DFT results

Compound  Symmetry  Case  Theory  Result
Nb3Au  Pm-3n, #223  Li_{Au} defect, 1 out of 8  DFT-LDA  density of states within about 0.4 eV of the Fermi level 1.133 states/eV per atom
V2TaTiC4  P2/c  Cr substituting for V (site 2 of 2), 25% Cr  DFT (PBEsol)  density of states within about 0.4 eV of the Fermi level 0.453 states/eV per atom; net spin moment of the cell 0.000 μB; largest spin moment on one atom 0.000 μB
HgBa2CuO4  P4/mmm, #123  Ag_{Cu} defect, 1 out of 4  DFT (PBEsol)  density of states within about 0.4 eV of the Fermi level 0.097 states/eV per atom
TaMoSe3Te  P3m1, #156  Sb_{Se} defect (site 2 of 3), 16.7% Sb-doped  DFT (PBE)  density of states within about 0.4 eV of the Fermi level 0.375 states/eV per atom